DFT results

low-density a-InGaZnO₄ model with ρ = 5.24 g·cm⁻³, Zn atom (bonded to 3 O; 2.37 Å from the defect) at an O vacancy (charge 0; the missing O was bonded to 1 Ga and 2 Zn; nearest metals Ga at 1.4 Å, Zn at 1.6 Å, Zn at 2.4 Å, Zn at 3.2 Å and In at 3.5 Å) | HSE06 on r2SCAN geometries (remark: such values missed their lab check; a learned potential made the glass) | quadrupole coupling C_Q of ⁶⁷Zn 48.5 MHz